Relaxed structures from a DFT study of RhF6 adsorbed on Si-terminated MnP-type RhSi(011) (axes b < a < c) precovered with 10.1 F per nm²

They can include metastable forms and reference structures, such as a clean host or a free molecule. Learned potentials proposed many of the starting structures, and made any amorphous part.

A slab (F22Rh49Si48), relaxed in rev-vdW-DF2 with the first 48 atoms held:
119
Lattice="13.2151 0 0 -5.5688 11.9845 0 0 0 25" pbc="T T F"
Si 12.645 1.027 6
Si 5.431 1.414 6
Si 7.949 4.023 6
Si 0.735 4.41 6
Si 3.253 7.019 6
Si 9.255 7.406 6
Si -1.443 10.016 6
Si 4.559 10.403 6
Rh 10.353 0.718 6.726
Rh 1.421 2.201 6.726
Rh 5.657 3.714 6.726
Rh 9.94 5.197 6.726
Rh 0.961 6.71 6.726
Rh 5.244 8.194 6.726
Rh -3.735 9.707 6.726
Rh 0.548 11.19 6.726
Rh 3.475 0.243 6.992
Rh 7.711 1.756 6.992
Rh -1.221 3.239 6.992
Rh 3.015 4.752 6.992
Rh 7.298 6.235 6.992
Rh -1.681 7.748 6.992
Rh 2.602 9.231 6.992
Rh 6.838 10.744 6.992
Si 3.701 2.543 7.718
Si 9.702 2.93 7.718
Si -0.995 5.539 7.718
Si 5.006 5.926 7.718
Si 7.524 8.535 7.718
Si 0.31 8.922 7.718
Si 2.828 11.531 7.718
Si -4.386 11.918 7.718
Si 0.161 2.173 8.795
Si 6.162 2.559 8.795
Si 8.68 5.169 8.795
Si 1.466 5.556 8.795
Si 3.984 8.165 8.795
Si -3.23 8.552 8.795
Si -0.712 11.161 8.795
Si 5.289 11.548 8.795
Rh 6.848 0.35 9.521
Rh 11.084 1.863 9.521
Rh 2.152 3.346 9.521
Rh 6.388 4.859 9.521
Rh -2.544 6.343 9.521
Rh 1.692 7.856 9.521
Rh 5.975 9.339 9.521
Rh -3.004 10.852 9.521
Rh 4.22 1.378 9.741
Rh -0.471 4.378 9.747
Rh -0.975 8.886 9.747
Rh 8.45 2.942 9.789
Rh 3.731 5.895 9.76
Rh 8.059 7.401 9.763
Rh 3.364 10.395 9.758
Rh 7.588 11.934 9.775
Si 9.075 0.741 10.506
Si 1.964 1.123 10.495
Si 4.439 3.703 10.545
Si 10.486 4.102 10.462
Si -0.259 6.7 10.51
Si 5.748 7.063 10.473
Si 8.262 9.702 10.52
Si 1.068 10.067 10.47
Si 11.648 0.71 11.587
Si 0.858 3.388 11.63
Si 6.95 3.651 11.607
Si 9.412 6.348 11.627
Si 4.7 9.351 11.65
Si -2.444 9.701 11.615
Si 5.524 0.525 11.661
Si 2.319 6.705 11.715
Rh 3.276 0.015 12.139
Rh 11.746 2.986 12.12
Rh 6.701 10.412 12.124
Rh 2.846 4.407 12.198
Rh 7.081 6.033 12.163
Rh 2.37 9.018 12.17
Rh 7.609 1.36 12.281
Rh 9.173 4.097 12.325
Rh -1.758 7.444 12.305
Rh 0.686 1.178 12.367
Rh -0.169 10.122 12.41
Rh 4.148 11.628 12.424
Rh 0.347 5.71 12.464
Rh 4.638 7.194 12.468
Rh 8.779 8.521 12.527
Rh 5.033 2.809 12.579
Si 0.474 7.977 13.323
Si 6.674 7.943 13.715
Si 1.36 11.466 13.7
Si 5.894 4.737 13.787
F 7.334 11.563 13.89
Si -1.998 6.044 14.222
F -3.28 11.339 14.171
Si 9.979 0.977 14.314
F 11.133 2.146 14.306
F 1.419 2.187 14.339
Si 2.559 3.397 14.297
F 9.909 5.003 14.253
Si -3.672 9.745 14.368
F -0.849 4.9 14.487
F 5.888 9.221 14.583
F 2.465 10.667 14.61
F 4.766 5.473 14.699
F 3.832 2.525 14.836
F 6.029 0.147 14.863
F 6.881 4.123 14.895
F 0.676 7.913 14.916
F 8.799 1.702 15.111
F 7.174 7.245 15.091
F -2.357 9.265 15.126
F 2.124 4.322 15.513
F -2.158 6.725 15.644
F 4.973 11.969 15.562
F 8.527 9.869 15.716
Rh 6.728 10.875 15.706
F -0.115 0.398 16.479
F 6.132 10.099 17.312

A slab (F22Rh49Si48), relaxed in rev-vdW-DF2 with the first 48 atoms held:
119
Lattice="13.2151 0 0 -5.5688 11.9845 0 0 0 25" pbc="T T F"
Si 12.645 1.027 6
Si 5.431 1.414 6
Si 7.949 4.023 6
Si 0.735 4.41 6
Si 3.253 7.019 6
Si 9.255 7.406 6
Si -1.443 10.016 6
Si 4.559 10.403 6
Rh 10.353 0.718 6.726
Rh 1.421 2.201 6.726
Rh 5.657 3.714 6.726
Rh 9.94 5.197 6.726
Rh 0.961 6.71 6.726
Rh 5.244 8.194 6.726
Rh -3.735 9.707 6.726
Rh 0.548 11.19 6.726
Rh 3.475 0.243 6.992
Rh 7.711 1.756 6.992
Rh -1.221 3.239 6.992
Rh 3.015 4.752 6.992
Rh 7.298 6.235 6.992
Rh -1.681 7.748 6.992
Rh 2.602 9.231 6.992
Rh 6.838 10.744 6.992
Si 3.701 2.543 7.718
Si 9.702 2.93 7.718
Si -0.995 5.539 7.718
Si 5.006 5.926 7.718
Si 7.524 8.535 7.718
Si 0.31 8.922 7.718
Si 2.828 11.531 7.718
Si -4.386 11.918 7.718
Si 0.161 2.173 8.795
Si 6.162 2.559 8.795
Si 8.68 5.169 8.795
Si 1.466 5.556 8.795
Si 3.984 8.165 8.795
Si -3.23 8.552 8.795
Si -0.712 11.161 8.795
Si 5.289 11.548 8.795
Rh 6.848 0.35 9.521
Rh 11.084 1.863 9.521
Rh 2.152 3.346 9.521
Rh 6.388 4.859 9.521
Rh -2.544 6.343 9.521
Rh 1.692 7.856 9.521
Rh 5.975 9.339 9.521
Rh -3.004 10.852 9.521
Rh 4.216 1.379 9.742
Rh 3.726 5.87 9.744
Rh -0.982 8.896 9.744
Rh 8.453 2.942 9.79
Rh -0.451 4.412 9.807
Rh 8.068 7.4 9.758
Rh 3.355 10.379 9.768
Rh 7.577 11.923 9.773
Si 5.754 7.049 10.447
Si 9.068 0.733 10.496
Si 1.953 1.107 10.488
Si 10.478 4.099 10.482
Si -0.284 6.749 10.519
Si 8.27 9.707 10.498
Si 1.071 10.077 10.463
Si 4.451 3.69 10.555
Si 11.608 0.676 11.574
Si 0.843 3.303 11.624
Si 6.966 3.672 11.622
Si 9.467 6.345 11.643
Si 2.271 6.615 11.625
Si -2.437 9.711 11.624
Si 5.521 0.539 11.66
Si 4.6 9.297 11.677
Rh 3.261 0.023 12.144
Rh 11.71 2.926 12.132
Rh 6.67 10.325 12.124
Rh 2.847 4.339 12.194
Rh 7.101 6.089 12.192
Rh 2.262 8.891 12.167
Rh 7.615 1.373 12.276
Rh 0.656 1.103 12.367
Rh 9.172 4.121 12.358
Rh 0.335 5.547 12.352
Rh 4.534 7.076 12.388
Rh -1.659 7.466 12.365
Rh -0.16 10.182 12.377
Rh 4.124 11.589 12.406
Rh 8.825 8.504 12.487
Rh 5.06 2.827 12.598
Si 6.518 8.18 13.252
Si 0.414 8.122 13.672
Si 1.319 11.537 13.711
Si 5.864 4.805 13.776
F 7.385 11.428 13.851
F -1.012 4.586 14.212
Si -1.929 5.968 14.205
Si 9.941 0.88 14.333
F 1.486 2.041 14.296
Si 2.6 3.285 14.279
F -3.171 11.195 14.259
F 11.122 2.011 14.355
F 9.826 5.197 14.358
F 0.993 6.717 14.358
Si -3.68 9.638 14.395
F 2.437 10.707 14.574
F 4.741 5.556 14.687
F 6.165 8.595 14.831
F 5.994 0.186 14.888
F 3.88 2.449 14.853
F 6.849 4.223 14.909
F 0.177 8.91 15.056
F 8.784 1.611 15.158
F -2.502 8.986 15.236
F 2.107 4.185 15.491
F 4.883 11.781 15.519
Rh 6.661 10.704 15.648
F -1.697 6.508 15.678
F 8.475 9.774 15.71
F 12.941 0.331 16.279
F 6.036 9.932 17.242
